First-principles data

CaAgZnSi2 (space group I-4m2) / MACE-MPA-0 (machine-learned potential) / isotropic shear modulus μ (Hill approximation): 36.31 GPa / Hill-averaged Young's modulus: 93.10 GPa / elastic constant C11: 124.6 GPa / elastic constant C12: 25.24 GPa / elastic constant C13: 52.63 GPa / elastic constant C33: 138.0 GPa
La3In3Se2S4 (space group P1) / PET-OMAD-S (machine-learned potential) / isotropic shear modulus μ (Hill approximation): 13.69 GPa / Hill-averaged Young's modulus: 35.33 GPa / Poisson's ratio νH in the Hill approximation: 0.290 / longitudinal wave speed cL in a polycrystal: 2.968 km s⁻¹ / aggregate shear-wave velocity VS: 1.613 km s⁻¹ / θD from the mean sound velocity: 177.4 K
Zr5Si2C3 (space group R-3m), on the lattice of Zr5Ga2C3 / PET-MAD-S 1.6 (machine-learned potential) / isotropic shear modulus μ (Hill approximation): 96.76 GPa / Hill-averaged Young's modulus: 233.9 GPa / elastic constant C11: 256.3 GPa / elastic constant C12: 74.75 GPa / elastic constant C13: 73.74 GPa / elastic constant C33: 247.6 GPa
TaB (space group Fm-3m), on the lattice of TaC / PET-OMAD-S (machine-learned potential) / isotropic shear modulus μ (Hill approximation): 209.1 GPa / Hill-averaged Young's modulus: 518.4 GPa / elastic constant C11: 760.7 GPa / elastic constant C12: 117.3 GPa / elastic constant C44: 155.7 GPa / Poisson's ratio νH in the Hill approximation: 0.240
MgNbOsAl (space group F-43m) / vdW-DF / isotropic shear modulus μ (Hill approximation): 68.41 GPa / Hill-averaged Young's modulus: 179.6 GPa / elastic constant C11: 204.9 GPa / elastic constant C12: 136.8 GPa / elastic constant C44: 108.8 GPa
Sn3Hg3Se2Te4 (space group C2/m), C2/m order with 50% unlike pairs / PET-OMAD-S (machine-learned potential) / isotropic shear modulus μ (Hill approximation): 14.29 GPa / Hill-averaged Young's modulus: 38.75 GPa / relative energy vs. Cm ordering: -2.611 meV/atom / Poisson's ratio νH in the Hill approximation: 0.356 / longitudinal wave speed cL in a polycrystal: 2.787 km s⁻¹ / aggregate shear-wave velocity VS: 1.318 km s⁻¹
ordered In0.5Al0.5BN2 (space group I-42m) / MACE-MPA-0 (machine-learned potential) / isotropic shear modulus μ (Hill approximation): 109.8 GPa / Hill-averaged Young's modulus: 283.3 GPa / elastic constant C11: 307.2 GPa / elastic constant C12: 163.7 GPa / elastic constant C13: 177.2 GPa / elastic constant C33: 389.4 GPa
Cu2MnSiS3Se (space group Cm), on the lattice of Cu2CdSiS3Se / MACE-MPA-0 (machine-learned potential) / isotropic shear modulus μ (Hill approximation): 25.13 GPa / Hill-averaged Young's modulus: 65.29 GPa / Poisson's ratio νH in the Hill approximation: 0.299 / longitudinal wave speed cL in a polycrystal: 4.740 km s⁻¹ / aggregate shear-wave velocity VS: 2.539 km s⁻¹ / θD from the mean sound velocity: 308.4 K
InCdCrBr6 (space group P312) / SevenNet-l3i5 (machine-learned potential) / isotropic shear modulus μ (Hill approximation): 7.28 GPa / Hill-averaged Young's modulus: 18.86 GPa / elastic constant C11: 33.73 GPa / elastic constant C12: 16.77 GPa / elastic constant C13: 8.08 GPa / elastic constant C33: 16.83 GPa
GaAl4BP6 (space group P3m1), on the lattice of GaAl4BAs6 / PET-OMAD-S (machine-learned potential) / isotropic shear modulus μ (Hill approximation): 40.88 GPa / Hill-averaged Young's modulus: 96.51 GPa / elastic constant C11: 101.9 GPa / elastic constant C12: 27.72 GPa / elastic constant C13: 16.02 GPa / elastic constant C33: 130.4 GPa
Mg3Cd4Se7 (space group R3m) / PET-MAD-S 1.6 (machine-learned potential) / isotropic shear modulus μ (Hill approximation): 16.34 GPa / Hill-averaged Young's modulus: 44.06 GPa / elastic constant C11: 74.56 GPa / elastic constant C12: 37.46 GPa / elastic constant C13: 32.42 GPa / elastic constant C33: 80.71 GPa
Ca2CdO3 (space group P-3m1) / MACE-MPA-0 (machine-learned potential) / isotropic shear modulus μ (Hill approximation): 56.17 GPa / Hill-averaged Young's modulus: 143.9 GPa / elastic constant C11: 194.2 GPa / elastic constant C12: 70.96 GPa / elastic constant C13: 65.04 GPa / elastic constant C33: 193.6 GPa
Mn4Pt5 (space group I4/mmm) / PET-OMat-S (machine-learned potential) (remark: not the ground state) / isotropic shear modulus μ (Hill approximation): 52.31 GPa / Hill-averaged Young's modulus: 140.0 GPa / elastic constant C11: 203.1 GPa / elastic constant C12: 112.3 GPa / elastic constant C13: 116.4 GPa / elastic constant C33: 200.4 GPa
HfV2C2 (space group R-3m) / MACE-MPA-0 (machine-learned potential) / isotropic shear modulus μ (Hill approximation): 100.9 GPa / Hill-averaged Young's modulus: 261.4 GPa / elastic constant C11: 380.4 GPa / elastic constant C12: 97.03 GPa / elastic constant C13: 141.3 GPa / elastic constant C33: 396.3 GPa
rock-salt NbC (space group Fm-3m) / MEAM (force field) / isotropic shear modulus μ (Hill approximation): 166.3 GPa / Hill-averaged Young's modulus: 429.3 GPa / elastic constant C11: 552.5 GPa / elastic constant C12: 235.7 GPa / elastic constant C44: 171.8 GPa / Poisson's ratio νH in the Hill approximation: 0.290 [observed: shear modulus = 182 GPa, Young's modulus = 580 GPa, C11 = 620 GPa (rock salt, single crystal), C12 = 200 GPa (rock salt, single crystal), C44 = 150 GPa (rock salt, single crystal), Poisson's ratio = 0.22 (298 K)]
FeNi5 (space group P-62m) / SevenNet-0 (machine-learned potential) / isotropic shear modulus μ (Hill approximation): 69.47 GPa / Hill-averaged Young's modulus: 184.7 GPa / elastic constant C11: 278.3 GPa / elastic constant C12: 152.6 GPa / elastic constant C13: 108.9 GPa / elastic constant C33: 325.1 GPa
Ta4Pd4AgAu3 (space group C2) / PET-OMat-S (machine-learned potential) / isotropic shear modulus μ (Hill approximation): 69.11 GPa / Hill-averaged Young's modulus: 184.1 GPa / Poisson's ratio νH in the Hill approximation: 0.332 / longitudinal wave speed cL in a polycrystal: 4.214 km s⁻¹ / aggregate shear-wave velocity VS: 2.114 km s⁻¹ / θD from the mean sound velocity: 277.1 K
Au7Pt2 (space group P-31m) / EAM (force field) / isotropic shear modulus μ (Hill approximation): 28.05 GPa / Hill-averaged Young's modulus: 79.71 GPa / elastic constant C11: 224.1 GPa / elastic constant C12: 154.3 GPa / elastic constant C13: 137.0 GPa / elastic constant C33: 207.9 GPa
VAu2 (space group Immm) / PET-OMat-S (machine-learned potential) (remark: not the ground state; doubtful: it relaxed to a cell whose proportions differ from the given one's by over 8%) / isotropic shear modulus μ (Hill approximation): 38.50 GPa / Hill-averaged Young's modulus: 104.9 GPa / Poisson's ratio νH in the Hill approximation: 0.362 / longitudinal wave speed cL in a polycrystal: 3.478 km s⁻¹ / aggregate shear-wave velocity VS: 1.619 km s⁻¹ / θD from the mean sound velocity: 212.1 K
C4Cl4S3 (space group P-1) / PET-MAD-S 1.6+D3(BJ) (machine-learned potential) / isotropic shear modulus μ (Hill approximation): 4.44 GPa / Hill-averaged Young's modulus: 11.51 GPa / Poisson's ratio νH in the Hill approximation: 0.296
Sr2ScPt4Ga3 (space group P-4m2) / SevenNet-l3i5 (machine-learned potential) / isotropic shear modulus μ (Hill approximation): 18.90 GPa / Hill-averaged Young's modulus: 53.16 GPa / elastic constant C11: 110.9 GPa / elastic constant C12: 73.23 GPa / elastic constant C13: 91.06 GPa / elastic constant C33: 138.8 GPa
ordered Hg0.25Cd0.75Se0.5Te0.5 (space group R3m) / Stillinger-Weber (force field) / isotropic shear modulus μ (Hill approximation): 22.24 GPa / Hill-averaged Young's modulus: 57.66 GPa / elastic constant C11: 78.48 GPa / elastic constant C12: 31.95 GPa / elastic constant C13: 30.11 GPa / elastic constant C33: 83.39 GPa
Ca2RhAlO6 (space group C2/m) / SevenNet-0 (machine-learned potential) / isotropic shear modulus μ (Hill approximation): 38.26 GPa / Hill-averaged Young's modulus: 106.3 GPa / Poisson's ratio νH in the Hill approximation: 0.389 / longitudinal wave speed cL in a polycrystal: 6.801 km s⁻¹ / aggregate shear-wave velocity VS: 2.897 km s⁻¹ / θD from the mean sound velocity: 436.4 K
Co2PdSe4 (space group P-1), P-1 order / MACE-MPA-0 (machine-learned potential) / isotropic shear modulus μ (Hill approximation): 25.47 GPa / Hill-averaged Young's modulus: 68.19 GPa / highest Γ-point phonon frequency of the simulation cell: 219.0 1/cm / relative energy vs. C2/m ordering: 11.77 meV/atom / Poisson's ratio νH in the Hill approximation: 0.339 / longitudinal wave speed cL in a polycrystal: 3.832 km s⁻¹